First-principles data

1. gaseous CrOF3, name: trifluorooxochromium: B2GP-PLYP-D3(BJ)//ωB97X-D3(BJ) (remark: not checked against measurements; the double hybrid and the other functionals disagree; spin-contaminated; an electronic state is unsure) VDE (anion) 5.72 eV
2. alpha-quartz SiO$_2$ (space group P3$_2$21), gallium-nitrogen pair (GaSi–NO), charge +1, spin 1/2, about C1 symmetry, nucleus: O with 2 Si at 1.58 to 1.61 Å, 3.55 Å from the atom with the most spin: HSE06 hybrid DFT ¹⁷O A-tensor eigenvalue of smallest magnitude 0.46 MHz, principal component of A(¹⁷O) with the second-largest magnitude 0.51 MHz, largest-magnitude principal value of the ¹⁷O hyperfine tensor -5.10 MHz, core contribution to the ¹⁷O Fermi contact term 1.31 MHz
3. cubic ScAl$_3$ (space group Pm$\bar{3}$m), superlattice intrinsic stacking fault on the (111) plane, with a shift of 1/3[-1-12]: RPBE on r2SCAN geometries (remark: the same calculation in r2SCAN missed its lab check) fault energy per unit area 197 mJ/m²
4. zinc blende Si$_{0.5}$Ge$_{0.5}$, phosphorus-vacancy pair (PGe–VSi), an ordered alloy, charge -1, spin 1, about C3v symmetry, nucleus: Si with 4 Ge at 2.40 to 2.41 Å, 2.41 Å from the atom with the most spin, mean of 3 alike: r2SCAN on HSE06 geometries (remark: the ground state is unsure; the isotropic part lacks core polarization) isotropic hyperfine constant a(²⁹Si) -3.29 MHz, axial component b of the ²⁹Si hyperfine tensor (A∥ = a + 2b) -0.97 MHz
5. amorphous InGaZnO4 of low density (5.53 g/cm³), O atom (bonded to 3 In and 1 Zn; 3.24 Å from the defect) at interstitial H (charge +1; as a hydroxyl; nearest metals Zn at 2.4 Å, Zn at 2.5 Å, Zn at 2.7 Å, In at 3.1 Å and Ga at 3.4 Å): LAK on r2SCAN geometries (remark: such values missed their lab check; a learned potential made the glass; includes a lasting rearrangement of the glass) ¹⁷O NMR quadrupolar coupling parameter C_Q -2.81 MHz
6. cuprite Cu$_2$O, magnesium substituting for copper (MgCu), in its lowest form at each charge: HSE06 hybrid DFT (remark: the supercell may bias an open shell's anisotropy; not checked against measurements) lowest (most negative or least positive) strain derivative of the formation energy among defect orientations, (001) biaxial tension, q = 0 -6 meV/%, biaxial strain coefficient of the defect formation energy ((001) plane, tensile positive), highest value over all orientations, charge state 0 63 meV/%, strain sensitivity of the defect formation energy under [110] uniaxial tensile stress, signed minimum over orientations (q = 0) -9 meV/%, highest slope of formation energy vs. tensile strain among defect orientations, uniaxial stress along [110], charge 0 26 meV/%
7. amorphous indium gallium zinc oxide with an atomic ratio of In:Ga:Zn = 5:1:3, O atom (bonded to 3 In and 1 Ga at 1.85 to 2.41 Å), defect-free, quenched sample 4: r2SCAN with semicore states (remark: such values missed their lab check; a learned potential made the glass) ¹⁷O NMR quadrupolar coupling parameter C_Q -2.72 MHz
8. O vacancy near the amorphous Al$_2$O$_3$/amorphous InGaZn$_4$O$_7$ interface, 3.8 Å into the amorphous InGaZn4O7 from interface 2, at a site bonded to 1 Ga + 1 In + 1 Zn: HISS (remark: one site in one model; a metastable level in HSE06; the same calculation in HSE06 missed its lab check) trap energy E$_T$ − E$_V$ for the +1/0 transition, with respect to the a-InGaZn$_4$O$_7$ valence band 1.81 eV